First-principles data

Q: What does transition-state theory on optB88-vdW//r2SCAN+rVV10 give for the reaction Hf(MeCp)2Me(OMe) → Hf(MeCp)2(OMe)* + Me* (Hf(MeCp)2Me(OMe) = methoxo(methyl)bis(methylcyclopentadienyl)hafnium) at a full inhibitor layer of trimethoxy(propyl)silane (bound by Si(nPr)(OMe)3 → SiC5H13O2* + CH2O* + ½ H2; 2.0 per nm²), less one molecule per cell, on W (110), bare (in-plane cell area 1.48 nm², pressure of the gas 10 Pa) (remark: not checked against measurements; from a constrained structure, not a true saddle; other bonds change too; the reference layer relaxed to a lower form; with estimated vibrations)?
A: The log10 of the reverse rate constant in s⁻¹ (250 °C) is 10.0.

Task: estimate the transition-state theory on rev-vdW-DF2//r2SCAN+rVV10 result for the reaction MoO2Br2 → MoO2Br2* (between the inhibitors) at a full inhibitor layer of aniline (bound by aniline → C6H6N* + ½ H2; 4.5 per nm²) on bare TiN(100) (1.78 nm² cell, gas at 10 Pa) (remark: not checked against measurements; from a constrained structure, not a true saddle; the top may be a constrained point on the way into the layer; with estimated vibrations).
Answer: log10 of the reverse rate constant in s⁻¹ (400 °C) -6.3 and log10 of the reaction probability per collision (400 °C) -11.0